periclase (magnesium oxide) was studied in DFT (r2SCAN), where its temperature derivative of the valence band maximum energy at 300 K without thermal expansion equals 0.22 meV/K, its zero-point renormalization of the valence band maximum at fixed lattice parameters equals 335 meV and its electron–phonon renormalisation of the valence band maximum at 300 K with fixed lattice parameters equals 361 meV.
La6MoO12 (R-3) was studied in DFT (r2SCAN), where its temperature derivative of the valence band maximum energy at 300 K without thermal expansion equals 0.60 meV/K, its zero-point renormalization of the valence band maximum at fixed lattice parameters equals 351 meV and its electron–phonon renormalisation of the valence band maximum at 300 K with fixed lattice parameters equals 462 meV.
zircon-type hafnium silicate was studied in DFT (r2SCAN), where its temperature derivative of the conduction band minimum energy at 300 K without thermal expansion equals -0.25 meV/K, its conduction band edge shift due to zero-point motion in a fixed cell equals -307 meV and its conduction band edge shift at 300 K (fixed lattice) equals -341 meV.
Within DFT (r2SCAN), orthorhombic PbSbO2I (Cmcm, #63) is found to have a temperature derivative of the conduction band minimum energy at 300 K without thermal expansion of -0.14 meV/K, a conduction band edge shift due to zero-point motion in a fixed cell of -72 meV and a conduction band edge shift at 300 K (fixed lattice) of -91 meV.
monoclinic CaMg5S6 (C2/m, #12) was studied in DFT (r2SCAN), where its temperature derivative of the valence band maximum energy at 300 K without thermal expansion equals 0.28 meV/K, its zero-point renormalization of the valence band maximum at fixed lattice parameters equals 122 meV and its electron–phonon renormalisation of the valence band maximum at 300 K with fixed lattice parameters equals 166 meV.
Within DFT (r2SCAN), triclinic HfZr3O8 (P1, #1) is found to have a temperature derivative of the valence band maximum energy at 300 K without thermal expansion of 0.36 meV/K, a zero-point renormalization of the valence band maximum at fixed lattice parameters of 259 meV and an electron–phonon renormalisation of the valence band maximum at 300 K with fixed lattice parameters of 313 meV.
MgF2 (Pbcn) was studied in DFT (r2SCAN), where its temperature derivative of the valence band maximum energy at 300 K without thermal expansion equals 0.94 meV/K, its zero-point renormalization of the valence band maximum at fixed lattice parameters equals 685 meV and its electron–phonon renormalisation of the valence band maximum at 300 K with fixed lattice parameters equals 824 meV.
Within DFT (r2SCAN), BaSb2O6 (P-31m) is found to have a temperature derivative of the conduction band minimum energy at 300 K without thermal expansion of -0.40 meV/K, a conduction band edge shift due to zero-point motion in a fixed cell of -187 meV and a conduction band edge shift at 300 K (fixed lattice) of -257 meV.
Cu6Zn3As4S12 (R3) was studied in DFT (r2SCAN), where its temperature derivative of the conduction band minimum energy at 300 K without thermal expansion equals -0.37 meV/K, its conduction band edge shift due to zero-point motion in a fixed cell equals -65 meV and its conduction band edge shift at 300 K (fixed lattice) equals -138 meV.
half-Heusler ScNiSb was studied in DFT (r2SCAN), where its temperature derivative of the conduction band minimum energy at 300 K without thermal expansion equals -0.10 meV/K, its conduction band edge shift due to zero-point motion in a fixed cell equals -18 meV and its conduction band edge shift at 300 K (fixed lattice) equals -37 meV.
Within DFT (r2SCAN), molybdenite (molybdenum disulfide) (P63/mmc, #194) is found to have a temperature derivative of the conduction band minimum energy at 300 K without thermal expansion of -0.18 meV/K, a conduction band edge shift due to zero-point motion in a fixed cell of -35 meV and a conduction band edge shift at 300 K (fixed lattice) of -68 meV.
3R-MoSeS (R3m) was studied in DFT (r2SCAN), where its temperature derivative of the valence band maximum energy at 300 K without thermal expansion equals 0.01 meV/K, its zero-point renormalization of the valence band maximum at fixed lattice parameters equals 4 meV and its electron–phonon renormalisation of the valence band maximum at 300 K with fixed lattice parameters equals 6 meV.